First-principles data

Task: estimate the r²SCAN+U result for Ba2CuTaO6 (Fm-3m, #225).
Answer: bulk modulus B_0 150 GPa